Crystal & Symmetry & System & Functional & Remark & Result \\
\hline
tetragonal Mn2PtSc3 & P4/mmm, #123 & - & hybrid DFT (HSE06) & - & DOS near E_F (about ±0.2 eV) 0.550 states/eV per atom; spin polarization near the Fermi level -8.47 %; shear modulus (VRH average) 47.29 GPa; Young's modulus (Voigt–Reuss–Hill average) 119.2 GPa; second-order elastic constant C11 139.2 GPa; second-order elastic constant C12 65.65 GPa \\
orthorhombic FeWV6 & Amm2, #38 & +1% biaxial strain parallel to (001), zero out-of-plane strain & HISS & - & DOS near E_F (about ±0.2 eV) 0.646 states/eV per atom; energy difference ΔE with respect to the unstrained lattice 3.966 meV/atom; average of the two in-plane principal stresses (tension taken as positive) 4.761 GPa \\
cubic PtTa & Pm-3m, #221 & in the TaCo lattice & DFT-LDA & - & DOS near E_F (about ±0.2 eV) 1.062 states/eV per atom; ⟨v_F⟩ 6.058 10⁵ m/s \\
monoclinic RuTa2 & C2/m, #12 & uniaxial strain ε = -2.4% along [100] & optB88-vdW & - & DOS near E_F (about ±0.2 eV) 0.717 states/eV per atom \\
GaNb2C MAX phase & - & under uniaxial strain of +2.4% in the [11-20] direction, other dimensions fixed & DFT (PBEsol) & - & DOS near E_F (about ±0.2 eV) 0.444 states/eV per atom; energy difference ΔE with respect to the unstrained lattice 8.219 meV/atom; uniaxial normal stress (compression negative) 7.461 GPa \\
tetragonal NiCoCaGe2 & P42/mmc, #131 & - & DFT-LDA & - & DOS near E_F (about ±0.2 eV) 0.821 states/eV per atom; spin polarization near the Fermi level -1.79 %; largest local spin magnetic moment μ_spin 0.151 μB \\
rhombohedral In4AgPt2 & R-3m, #166 & - & optB88-vdW & - & DOS near E_F (about ±0.2 eV) 0.420 states/eV per atom \\
B2 RuGa & Pm-3m & +0.75% biaxial strain in the (001) plane & SCAN & - & DOS near E_F (about ±0.2 eV) 0.818 states/eV per atom; ⟨v_F⟩ 5.215 10⁵ m/s; energy difference ΔE with respect to the unstrained lattice 1.452 meV/atom; average of the two in-plane principal stresses (tension taken as positive) 2.746 GPa \\
VO2(R) & - & uniaxial strain ε = -1.2% along [110] & OFR2 & - & DOS near E_F (about ±0.2 eV) 0.476 states/eV per atom; spin polarization near the Fermi level 99.94 %; largest local spin magnetic moment μ_spin 1.082 μB \\
Ni3In2Te2 & C2/m & - & DFT (PBEsol) & - & DOS near E_F (about ±0.2 eV) 0.470 states/eV per atom \\
MoGaOF2 & P4/mmm & - & MS0 & - & DOS near E_F (about ±0.2 eV) 0.457 states/eV per atom; spin polarization near the Fermi level -38.44 % \\
monoclinic Ga2AgCuTa4 & Pm, #6 & - & DFT (PBEsol) & - & DOS near E_F (about ±0.2 eV) 0.491 states/eV per atom \\
LaGdNi4Ga2 & P-6m2 & - & PBEsol+SOC & - & DOS near E_F (about ±0.2 eV) 0.642 states/eV per atom; largest local spin magnetic moment μ_spin 6.755 μB; magnitude of the largest atomic orbital magnetic moment 0.033 μB \\
rhombohedral GaCu2Ca & R-3m, #166 & in the CaCu2Al lattice & DFT (PBEsol) & - & DOS near E_F (about ±0.2 eV) 0.429 states/eV per atom; ⟨v_F⟩ 7.206 10⁵ m/s; shear modulus (VRH average) 32.05 GPa; Young's modulus (Voigt–Reuss–Hill average) 81.25 GPa; second-order elastic constant C11 159.0 GPa; second-order elastic constant C12 53.72 GPa \\
orthorhombic NiPt2Mn3Fe2 & Pmm2, #25 & - & DFT (r2SCAN) & doubtful & DOS near E_F (about ±0.2 eV) 0.635 states/eV per atom \\
Ti6CoAg & I4/mmm & - & DFT (r2SCAN) & - & DOS near E_F (about ±0.2 eV) 1.047 states/eV per atom; shear modulus (VRH average) 50.74 GPa; Young's modulus (Voigt–Reuss–Hill average) 134.9 GPa; second-order elastic constant C11 194.0 GPa; second-order elastic constant C12 93.76 GPa; second-order elastic constant C13 116.7 GPa \\
hexagonal TaMoS2Se2 & P-6m2, #187 & - & DFT-LDA & - & DOS near E_F (about ±0.2 eV) 0.475 states/eV per atom \\
tetragonal NiTa7 & I4/mmm, #139 & at 1.5 GPa & DFT (r2SCAN) & - & DOS near E_F (about ±0.2 eV) 0.694 states/eV per atom \\
rhombohedral CuPrO3 & R-3c, #167 & - & r2SCAN+SOC & - & DOS near E_F (about ±0.2 eV) 1.010 states/eV per atom; largest local spin magnetic moment μ_spin 1.577 μB; magnitude of the largest atomic orbital magnetic moment 0.642 μB \\
orthorhombic Al4AuNiSr2 & Amm2, #38 & ε_biax = -3% in the (001) plane & DFT-LDA & - & DOS near E_F (about ±0.2 eV) 0.479 states/eV per atom \\
rhombohedral GeBi2Se4 & R-3m, #166 & +1.6% biaxial strain parallel to (0001), zero out-of-plane strain & DFT-LDA & - & DOS near E_F (about ±0.2 eV) 0.459 states/eV per atom \\
monoclinic W2NbTe6 & Cm, #8 & - & r2SCAN+rVV10 & - & DOS near E_F (about ±0.2 eV) 0.453 states/eV per atom \\
trigonal Mo2CrSi2C5 & P3m1, #156 & - & DFT (PBEsol) & - & DOS near E_F (about ±0.2 eV) 0.372 states/eV per atom \\
Mn3FePd4 & P4/mmm & - & hybrid DFT (HSE06) & not the ground state & DOS near E_F (about ±0.2 eV) 0.264 states/eV per atom; spin polarization near the Fermi level -28.94 %; largest local spin magnetic moment μ_spin 4.356 μB \\
monoclinic Ni2Ru3Mo5 & Cm, #8 & at 2.5 GPa & DFT-LDA & - & DOS near E_F (about ±0.2 eV) 0.952 states/eV per atom \\
orthorhombic ordered ZnSe0.8Te0.2 & Immm, #71 & - & vdW-DF2 & doubtful & DOS near E_F (about ±0.2 eV) 0.245 states/eV per atom \\
tetragonal Sn2InCu4Sb & I4/mmm, #139 & - & DFT (r2SCAN) & - & DOS near E_F (about ±0.2 eV) 0.431 states/eV per atom \\
trigonal OsNb2 & P-3m1, #164 & - & DFT (PBEsol) & - & DOS near E_F (about ±0.2 eV) 0.601 states/eV per atom; ⟨v_F⟩ 5.937 10⁵ m/s \\
cubic ordered Mg0.5Zn0.5Pd & Fm-3m, #225 & - & optB88-vdW & - & DOS near E_F (about ±0.2 eV) 0.431 states/eV per atom; ⟨v_F⟩ 7.186 10⁵ m/s \\
CoNi5 & P-62m & -2% biaxial strain in the (0001) plane & PBEsol+SOC & - & DOS near E_F (about ±0.2 eV) 1.433 states/eV per atom; largest local spin magnetic moment μ_spin 1.742 μB; magnitude of the largest atomic orbital magnetic moment 0.067 μB \\
ReGe & P213 & - & hybrid DFT (HSE06) & - & DOS near E_F (about ±0.2 eV) 0.457 states/eV per atom \\
orthorhombic SnTi3N & Cmcm, #63 & - & HISS & - & DOS near E_F (about ±0.2 eV) 0.379 states/eV per atom \\